According to r2SCAN meta-GGA, P at the Σ7 [$\bar{1}$11] symmetric tilt boundary with a (321) boundary plane in bcc Mo (solute coverage of one atom per 0.93 nm²) (remark: only its sign was checked against measurements) has a Rice-Wang change in cleavage work per impurity atom (negative when embrittling), impurity at its minimum-energy site on either cleaved surface of -1.11 eV and a ΔW$_{sep}$ (solute at its lowest-energy fracture-surface site) of -0.19 J/m².